Calculated properties

r2SCAN+rVV10 predicts that C5H11O6P [P-1] has a nearest neighbours (H–O) of 1.02 Å, a nearest neighbours (C–H) of 1.09 Å, a nearest neighbours (C–O) of 1.40 Å and a nearest neighbours (P–O) of 1.48 Å.
r2SCAN+U+rVV10 gives CsVSbI6 [P312] a nearest neighbours (V–I) of 2.87 Å, a nearest neighbours (Sb–I) of 3.02 Å and a nearest neighbours (Cs–I) of 3.77 Å.